Computed values

Compound & Symmetry & System & Functional & Remark & Result \\
\hline
amorphous Si$_{3}$N$_{4}$ with 4.3 NH$_{2}$ and 4.3 NH per 100 Å² of surface & - & reaction MeSO3H → O3SMe* + H* (by O-H scission, opening one of the surface's Si-N bonds; MeSO3H = methanesulfonic acid), 1.16 nm² cell, gas at 10 Pa & transition-state theory on r²SCAN+rVV10 & this method missed its lab check on sticking probabilities; a higher saddle may lie on the way; its edge-sharing tetrahedra may be unusually reactive; one patch of a glass that a learned potential made; the slab has a lower form; with estimated vibrations & log10(ν / s⁻¹) of the reaction out of the adsorbed state at 250 °C 12.3; log10 of the rate constant from the adsorbed state in s⁻¹ at 250 °C 12.7 \\
gaseous IrHF3 & - & name: trifluorohydridoiridium & ωB97M-V//ωB97X-D3(BJ) & - & energy change on structural relaxation of the anion after vertical electron attachment -1.25 eV \\
isolated neutral Rb–Ir atom pair & - & lowest electronic state found, relative to the separate atoms & scalar-relativistic CCSD(T) & not checked against measurements; lacks spin-orbit coupling, which matters here & potential energy of interaction with the atoms 1.8 Å apart 4.063 eV; potential energy of interaction with the atoms 2 Å apart 0.976 eV; potential energy of interaction with the atoms 2.2 Å apart -0.415 eV; potential energy of interaction with the atoms 2.4 Å apart -1.178 eV \\
free-standing (101) slab of polar orthorhombic (Pca21) HfO$_{2}$ with 6 cation layers & - & polar axis c, bare & LDA on r²SCAN+rVV10 geometries & not checked against measurements; it may have no barrier to the lower form; only metastable & vacuum level difference between the polar faces (positive minus negative) -1.90 eV \\
4H-SiC & P63mc & Sb on Si's site next to a vacancy of Si, in the lowest form on its migration path & PBEsol & a rival form or path lies close; not checked against measurements & relaxation volume ΔV$_{rel}$ of the +1 charge state, Fermi energy at the valence band edge -1.8 Å3; relaxation volume for q = +1, E$_{F}$ at the CBM -1.6 Å3 \\
low-density amorphous InGaZnO$_{4}$ (5.24 g/cm³) & - & In atom (with a share of the trapped electrons; neighbours O at 2.06, 2.10, 2.24 and 2.60 Å; nearest metal In at 2.78 Å; 4.71 Å from the defect) at interstitial H (charge -1; as a hydroxyl; nearest metals Zn at 2.3 Å, Zn at 2.6 Å, In at 2.9 Å, In at 3.0 Å and In at 3.3 Å) & LAK ΔSCF on r²SCAN geometries & not checked against measurements; a learned potential made the glass; metals trap two of the electrons, and in HSE06 such forms are almost never as stable as charge +1; without the cell's charged background, about 0.2 eV higher per unit of positive charge & ΔBE(In 3d) relative to the In mean in the defect-free film 0.32 eV \\
wurtzite AlN with a nitrogen vacancy at a 180° domain wall on the (10$\bar{1}$0) plane & - & the zigzag inversion boundary IDB*, at +4% biaxial strain across the polar axis, charge +1, one defect per 94 Å² of wall, wall moving held flat & PBEsol on r²SCAN+rVV10 geometries & not checked against measurements & DW migration barrier, defect-free, same wall area 1.765 eV \\
amorphous Al$_{2}$O$_{3}$ with 7.2 OH groups/nm² & - & surface O atom (bonded to Al, and to Mo of the adsorbate; 2.1 Å below the adsorbate-free surface's top heavy atom) beside intact adsorbed MoF6, coverage 0.90 per nm² & r²SCAN+rVV10 & one small patch, and a learned potential made the glass; the surface is metastable, as it has a lower form; includes a rearrangement of the slab; at best metastable, as a reacted form is lower; a bond of the surface opens & bonded O–Al distance 1.90 Å; d(O–Mo_ads) 1.84 Å \\
clean GaAs(111)B-2×2 & - & reaction Al(CH3)3(g) → Al(CH3)2* + CH3* (dissociative adsorption) at two atoms of one trimer (bare As and bare As), 1.66 nm² cell & r²SCAN+rVV10 & - & zero-point vibrational contribution to the activation energy out of the adsorbed precursor state 0.00 eV; change in the transition-state energy on including ZPE, versus separated reactants 0.04 eV; ΔE$_{ZPE}$ of adsorption, prior to reaction 0.03 eV; ZPE correction to the reaction energy, separated reactants → product 0.10 eV \\
the reaction SiBr2N(CH3)2* → SiBrN(CH3)2* + Br* on Si-terminated NbSi2(10-12) & - & - & r²SCAN+rVV10//rev-vdW-DF2 & the same calculation in rev-vdW-DF2 missed its lab check & energy barrier for the surface reaction from the adsorbed initial state 0.36 eV \\
reaction Ti(CH3)(NH3)Cp2* → Ti(CH3)(NH2)Cp2* + H* on N/Ti-terminated TiN(100) & - & - & RPBE//rev-vdW-DF2 & - & energy barrier for the surface reaction from the adsorbed initial state 0.90 eV \\
amorphous SiO$_{2}$ with 4.1 OH/nm² & - & reaction [C2H3O2]* + HfI4 → I* + [C2H3O2]HfI3 at a full inhibitor layer of acetic acid (bound by AcOH + OH* → C2H3O2* + H2O; 3.4 per nm²), less one molecule per cell,, 1.45 nm² cell & r²SCAN+rVV10 & one patch of a glass that a learned potential made; the slab has a lower form & Hf–O distance between the reacting atoms in the transition state 2.36 Å; I–Si distance between the reacting atoms in the transition state 3.42 Å; Hf–I distance between the reacting atoms in the transition state 2.82 Å; O–Si distance between the reacting atoms in the transition state 1.91 Å \\
Sc substituting for Ti at the head-to-tail 90° (101) domain wall in tetragonal PbTiO$_{3}$ & - & charge -1, defect at (0.5, 0.5, 0.5) of the non-polar parent's cell, one defect per 89 Å² of wall & r²SCAN+rVV10 & not checked against measurements; the periodic cell distorts the wall's potential step; uncorrected for its images' field, which can attract the wall; a lower bound & E$_{a}$ for domain-wall motion past the defect (overall, easy direction) 0.178 eV; overall energy barrier for the domain wall to pass the defect, harder direction 0.178 eV \\
c-Si & - & N$_\text{Si}$-O$_\text{i}$, charge 0, spin 1/2, about C1 symmetry, nucleus: Si with 3 Si at 2.32 to 2.33 Å, with the most spin & PBEsol on HSE06 geometries & - & N↑ − N↓ in the atom's Voronoi cell 0.431 electrons \\
isolated neutral S–Ni atom pair & - & lowest electronic state found, the interaction energy over the bare nuclei's repulsion & scalar-relativistic r²SCAN & not checked against measurements & φ(r = 0.2 Å) 0.264; φ(r = 0.25 Å) 0.207; φ(r = 0.3 Å) 0.162; φ(r = 0.35 Å) 0.127; φ(r = 0.4 Å) 0.101; φ(r = 0.45 Å) 0.0810 \\
NbP & I41md & free-standing 0.49 nm diameter [100] nanowire, 4 atoms per repeat, as Nb2P2, 300 K, current along the wire & PBEsol + non-self-consistent spin-orbit coupling on rescaled r²SCAN geometries & not checked against measurements & ballistic conductance at -0.2 eV relative to the Fermi level 1.98 G₀; ballistic conductance at -0.1 eV relative to the Fermi level 1.24 G₀; ballistic conductance at +0.1 eV relative to the Fermi level 0.913 G₀; ballistic conductance at +0.2 eV relative to the Fermi level 0.998 G₀ \\
P on S's site beside a vacancy of S across the layer in free-standing monolayer 2H-WS2 & - & - & rev-vdW-DF2 & not checked against measurements & formation energy when neutral (from black P and α-S) 4.96 eV \\
release of N,N'-dimethylacetamidinate from adsorbed Al(Me-amd)I2 as Me-amd*, leaving AlI$_{2}$*, on Al/Ir-terminated IrAl(110) & - & Me-amd: N,N'-dimethylacetamidinate & rev-vdW-DF2 & this method puts whole depositions too far uphill; an adsorbate has partly split & reaction energy relative to isolated adsorbed species, without coadsorbate interactions 0.23 eV \\
Pt & Fm-3m & free-standing 0.73 nm diameter [111] nanowire, 19 atoms per repeat & r²SCAN on rescaled PBEsol geometries & - & density of states at the Fermi level 1.07 states/(eV atom) \\
gaseous IrCp(SMe2) & - & name: (cyclopentadienyl)(dimethyl sulfide)iridium & r²SCAN-D4//ωB97X-D3(BJ) & not checked against measurements & vertical electron detachment energy of the anion 0.88 eV \\
monoclinic ZrO$_{2}$ & P2$_{1}$/c & Re$_\text{Zr}$, net spin 0 μB at charge +3 and 1 μB at charge +2 & r2SCAN & - & mass-weighted atomic displacement between the relaxed +3 and +2 charge states 1.53 amu^½ Å; max. atomic displacement, +3/+2 0.12 Å \\
bare W(110) & - & reaction Ru(EtCp)2 → Ru(EtCp)* + EtCp* (Ru(EtCp)2 = bis(ethylcyclopentadienyl)ruthenium) at a full inhibitor layer of acetylacetone (enol) (bound by Hacac → C5H7O2* + ½ H2; 2.7 per nm²), 1.48 nm² cell & optB88-vdW//r²SCAN+rVV10 & not checked against measurements; a structure isn't fully relaxed; from a constrained structure, not a true saddle; the inhibitors move aside, over an unknown barrier & transition-state energy referenced to the reactants at infinite separation 4.53 eV; reaction barrier from the adsorbed state 5.49 eV; ΔE$_{TS}$, inhibited minus uninhibited surface, each at its best site 7.29 eV \\
shorted thin-film capacitor of wurtzite-structured Zn$_{0.67}$Mg$_{0.33}$O(0001) with N-terminated NbN(111) as top and bottom electrodes & - & 8 cation planes thick, ordered alloy with zigzag chains of the rarer cation, rock-salt NbN strained to fit the film, abrupt single-domain model & r²SCAN+rVV10 & not checked against measurements; an electrode reconstructed; a band edge is near the Fermi level in r2SCAN+rVV10, so carriers may spill into the film & electric field across the film thickness (negative when opposing the polarisation) 1.2 MV/cm \\
SiH$_{3}$F* dissociation to SiH$_{2}$F* + H* at the (111) surface of molybdenum & - & - & harmonic transition-state theory on r²SCAN+rVV10//rev-vdW-DF2 & the same calculation in rev-vdW-DF2 missed its lab check on barriers; it probably has a faster way to split & log10 of the forward rate coefficient in s⁻¹ at 200 °C 12.6; log10 of the forward rate coefficient in s⁻¹ at 300 °C 12.7; log10 of the forward rate coefficient in s⁻¹ at 400 °C 12.7; log10 of the reverse rate constant in s⁻¹ at 300 °C, per site at unit coverages -2.7; base-10 logarithm of the reactive sticking coefficient at 300 °C 0.0 \\
wurtzite AlN with 8.33% Gd on the cation sublattice & - & (0001) film at +3% biaxial strain, one quasi-random Al44Gd4N48 cell, single domain & LDA & not checked against measurements & stiffness tensor element c$_{11}$ 306 GPa; stiffness tensor element c$_{12}$ 109 GPa; stiffness tensor element c$_{13}$ 114 GPa; stiffness tensor element c$_{33}$ 246 GPa; stiffness tensor element c$_{44}$ 115 GPa \\
Si$_{3}$N$_{4}$-covered Si(111) & - & Si atom (bonded to 4 N at 1.67 to 1.86 Å; 1.7 Å from the defect's centre; 1.5 Å into the amorphous Si3N4 from the interface) at an N dangling bond (backed by two Si) (charge 0; spin moment 1 μB; 0.8 Å into the amorphous Si3N4 from the interface) in a stack & PBEsol ΔSCF on HSE06 geometries & atoms' shifts narrowly missed their lab check; one small model of the interface; not converged with the cell's size; the frozen core made Si's shifts 12% too large in test molecules; includes this model's interface dipole & Si 2p initial-state shift with respect to the average binding energy in the interior of the silicon without the defect 0.96 eV \\
a-In–Ga–Zn–O with cation ratio In:Ga:Zn = 2:1:2 & - & In atom (bonded to 6 O; 3.94 Å from the defect) at an O vacancy holding one H (charge +1; as H on metal; the missing O was bonded to 2 Ga and 1 Zn; nearest metals Ga at 1.8 Å, Zn at 2.1 Å, Ga at 2.3 Å, Zn at 2.9 Å and In at 3.2 Å) & LAK on r²SCAN geometries & such values missed their lab check, which had only other elements; a learned potential made the glass; the sign means little, as η is near 1 & C_Q (e²qQ/h) of ¹¹⁵In -200 MHz \\
the reaction SiClCH3* → SiCH3* + Cl* on Si-terminated tetragonal MoSi2(112) & - & - & r²SCAN+rVV10//rev-vdW-DF2 & not checked against measurements; the surface itself rearranges & reaction energy relative to isolated adsorbed species, without coadsorbate interactions -0.37 eV \\
(0001) Al$_{0.25}$Ga$_{0.75}$N capped with Al$_{2}$O$_{3}$ & - & N atom (bonded to 1 Al at 1.87 Å and 3 Ga at 1.94 to 1.97 Å; 3.3 Å from the defect's centre; 6.1 Å into the Al0.25Ga0.75N from the interface at the N face (000-1) of Al0.25Ga0.75N) at an N vacancy (charge 0; spin moment 1 μB; 6.1 Å into the Al0.25Ga0.75N from the interface at the N face (000-1) of Al0.25Ga0.75N) in a stack & HSE06 ΔSCF & atoms' shifts narrowly missed their lab check; one small model of the interface; the glass has partly ordered; the mean of any spin-split line & ΔE$_{B}$(N 1s) relative to the same atom in the defect-free system -0.29 eV \\
adsorbate-free Cu(100) surface & - & ordered monolayer of the phosphonic acid C12H27O3P (R-PO(OH)2 → RPO3* + H2, R = dodecyl), 3.94 molecules per nm², 1 per cell & BEEF-vdW on rev-vdW-DF2 geometries & not checked against measurements & reaction energy per molecule relative to the uncoated surface and gas-phase molecules (negative = favorable) -1.68 eV; WF of the uncoated surface 4.73 eV \\
reaction of SiH(CH$_{3}$)$_{3}$ with N$_{2}$H$_{4}$ to form SiH(CH$_{3}$)$_{2}$(NHNH$_{2}$) and CH$_{4}$ in the gas phase & - & - & transition-state theory with Eckart tunneling on PBE0-D3(BJ)//ωB97X-D3(BJ) & the same calculation in ωB97M-V missed its lab check on rates & log10 k at 100 °C (high-pressure limit, k in cm³ molecule⁻¹ s⁻¹) -39.3; log10 k at 200 °C (high-pressure limit, k in cm³ molecule⁻¹ s⁻¹) -34.0; log10 k at 300 °C (high-pressure limit, k in cm³ molecule⁻¹ s⁻¹) -30.5; log10 k at 400 °C (high-pressure limit, k in cm³ molecule⁻¹ s⁻¹) -28.0 \\
amorphous In-Zn mixed oxide with a molar In-to-Zn ratio of 1:3 & - & O atom (of a hydroxyl; neighbours Zn at 1.96 Å (which has 4 O), In at 2.13 Å (6 O); H at 0.966 Å; 0.97 Å from the defect) at interstitial H (charge -1; as a hydroxyl; nearest metals Zn at 2.4 Å, In at 2.5 Å, Zn at 2.6 Å, In at 2.6 Å and Zn at 2.8 Å) & HSE06 ΔSCF on r²SCAN geometries & a learned potential made the glass; metals trap two of the electrons, and in HSE06 such forms are almost never as stable as charge +1; includes a lasting rearrangement of the glass; without the cell's charged background, about 0.2 eV higher per unit of positive charge & ΔBE(O 1s) relative to the O mean in the defect-free film 1.29 eV \\